Compound	Theory	Remark	Harmonic free energy of adsorption at 10 Pa (200 °C) [eV]	Harmonic free energy of adsorption at 10 Pa (300 °C) [eV]	Harmonic free energy of adsorption at 10 Pa (400 °C) [eV]
NiF$_{2}$ adsorbed on δ-Ni$_{2}$Si(100) (b < a < c setting) with Ni termination	r2SCAN+rVV10//rev-vdW-DF2	the same calculation in rev-vdW-DF2 missed its lab check on binding energies; a pose with a barely broken bond is lower; some starts fell apart, so it may be short-lived	-1.56	-1.31	-1.05
CH$_{3}$CHO adsorbate on the Al/Co-terminated CoAl(110) facet	rev-vdW-DF2	this method missed its lab check on binding energies	-0.19	0.09	0.37